DFT results

- TlGe₃SbTe₅ (space group R3m, no. 160), start: r²SCAN: G0W0@r2SCAN smallest vertical quasi-particle gap at the G₀W₀ level with an r²SCAN reference 0.79 eV, direct QP gap minus fundamental QP gap (G_0W_0 from r2SCAN) 0.12 eV
- Na₃Sr₂SbO₆ (space group C2/m, no. 12), start: r²SCAN: G0W0@r2SCAN smallest vertical quasi-particle gap at the G₀W₀ level with an r²SCAN reference 4.95 eV, direct QP gap minus fundamental QP gap (G_0W_0 from r2SCAN) 0.03 eV
- CdBeS₂ (space group Pna2₁, no. 33), start: r²SCAN: G0W0@r2SCAN smallest vertical quasi-particle gap at the G₀W₀ level with an r²SCAN reference 4.03 eV, direct QP gap minus fundamental QP gap (G_0W_0 from r2SCAN) 0.00 eV
- K2CdTe2 (space group Ibam), start: r²SCAN: G0W0@r2SCAN smallest vertical quasi-particle gap at the G₀W₀ level with an r²SCAN reference 3.38 eV, direct QP gap minus fundamental QP gap (G_0W_0 from r2SCAN) 0.00 eV
- Sr₂Hf₃O₈ (space group C2/m, no. 12), start: r²SCAN: G0W0@r2SCAN smallest vertical quasi-particle gap at the G₀W₀ level with an r²SCAN reference 6.97 eV, direct QP gap minus fundamental QP gap (G_0W_0 from r2SCAN) 0.22 eV
- ZnBe₂Se₃ (space group Cc, no. 9), start: r²SCAN: G0W0@r2SCAN smallest vertical quasi-particle gap at the G₀W₀ level with an r²SCAN reference 4.41 eV, direct QP gap minus fundamental QP gap (G_0W_0 from r2SCAN) 0.27 eV
- wolframite-type indium tantalate, start: r²SCAN: G0W0@r2SCAN smallest vertical quasi-particle gap at the G₀W₀ level with an r²SCAN reference 5.91 eV, direct QP gap minus fundamental QP gap (G_0W_0 from r2SCAN) 0.21 eV